First-principles data

## Pd₅Ag₂Sb in I4/mmm, no. 139
r2SCAN results
D(E_F) with spin-orbit interaction: 0.43 per eV per atom

## BaCa₂F₇ in C2/m, no. 12
r2SCAN results
bulk-to-shear modulus ratio: 1.97
speed of longitudinal sound waves: 5.19 km s⁻¹
transverse acoustic velocity: 2.86 km s⁻¹
Debye velocity: 3.18 km s⁻¹
Debye temperature T_D: 391 K
minimum lattice contribution to the thermal conductivity: 1.0 W m⁻¹ K⁻¹

## CuScZrS₄ in Imma, no. 74
r2SCAN results
EFG tensor eigenvalue V_zz for Cu: -0.91 ×10²¹ V/m²
quadrupole asymmetry parameter for copper: 0.89
absolute value of the nuclear quadrupole coupling constant of copper: 4.85 MHz
frequency of the uppermost Cu NQR line: 2.73 MHz
EFG tensor eigenvalue V_zz for Sc: 0.88 ×10²¹ V/m²
quadrupole asymmetry parameter for scandium: 0.26

## bcc Cs
r2SCAN results
remark: metallic, and in good metals electrons carry most of the heat
bulk-to-shear modulus ratio: 2.77
speed of longitudinal sound waves: 1.24 km s⁻¹
transverse acoustic velocity: 0.61 km s⁻¹
Debye velocity: 0.69 km s⁻¹
Debye temperature T_D: 41 K
minimum lattice contribution to the thermal conductivity: 0.06 W m⁻¹ K⁻¹
expt.: longitudinal speed of sound 1090 m/s (bcc, 293 K), transverse speed of sound 0.59 km/s (295 K), Debye temperature 40 K (low temperature)